Calculated properties

orthorhombic BaCu2Se2(001)/zinc-blende AlSb(110) heterointerface | r2SCAN+rVV10 with HSE06 band edges | Ev(BaCu2Se2) - Ev(AlSb): -0.0863 eV | Ec(BaCu2Se2) - Ec(AlSb): 0.0493 eV
columbite MgNb2O6(110)/orthorhombic SrSi6N8(010) heterointerface | r2SCAN+rVV10 with HSE06 band edges | Ev(MgNb2O6) - Ev(SrSi6N8): -1.86 eV | Ec(MgNb2O6) - Ec(SrSi6N8): -1.12 eV
rock-salt LiF(100)/tetragonal Ba2ZrO4(001) heterointerface | r2SCAN+rVV10 with HSE06 band edges | Ev(LiF) - Ev(Ba2ZrO4): -3.94 eV | Ec(LiF) - Ec(Ba2ZrO4): 3.30 eV
Pnma MoO3(100) on Fm-3m PbSe(110) | r2SCAN+rVV10 with HSE06 band edges | Ev(MoO3) - Ev(PbSe): -2.70 eV | Ec(MoO3) - Ec(PbSe): 0.192 eV
cubic GaAs(100)/cubic PbTiO3(100) heterointerface, lattice match 2 | r2SCAN+rVV10 with HSE06 band edges | Ev(GaAs) - Ev(PbTiO3): 1.98 eV | Ec(GaAs) - Ec(PbTiO3): 0.581 eV
cubic SrZrO3(100)/cubic InP(100) heterointerface, lattice match 2 | r2SCAN+rVV10 with HSE06 band edges | Ev(SrZrO3) - Ev(InP): -1.48 eV | Ec(SrZrO3) - Ec(InP): 1.99 eV
monoclinic MgGeO3(110)/cubic SrO(100) heterointerface | r2SCAN+rVV10 with HSE06 band edges | Ev(MgGeO3) - Ev(SrO): -1.69 eV | Ec(MgGeO3) - Ec(SrO): -1.88 eV
tetragonal Ba3SiO5(001)/cubic SrO(100) heterointerface | r2SCAN+rVV10 with HSE06 band edges | Ev(Ba3SiO5) - Ev(SrO): 1.32 eV | Ec(Ba3SiO5) - Ec(SrO): 1.49 eV
cubic AlAs(110)/β-SiB3(110) heterointerface | r2SCAN+rVV10 with HSE06 band edges | Ev(AlAs) - Ev(SiB3): 0.390 eV | Ec(AlAs) - Ec(SiB3): 0.181 eV
rhombohedral RbHoS2(10-14)/orthorhombic Ca2SiO4(010) heterointerface | r2SCAN+rVV10 with HSE06 band edges (remark: 4f levels left out) | Ev(RbHoS2) - Ev(Ca2SiO4): 1.80 eV | Ec(RbHoS2) - Ec(Ca2SiO4): -0.973 eV
cubic PbTe(100)/pyrite-type RuTe2(100) heterointerface | r2SCAN+rVV10 with HSE06 band edges | Ev(PbTe) - Ev(RuTe2): 0.0648 eV | Ec(PbTe) - Ec(RuTe2): -0.251 eV
I4/mmm CsAuCl3(112) on Cmcm Ta3N5(001) | r2SCAN+rVV10 with HSE06 band edges | Ev(CsAuCl3) - Ev(Ta3N5): 0.216 eV | Ec(CsAuCl3) - Ec(Ta3N5): -1.18 eV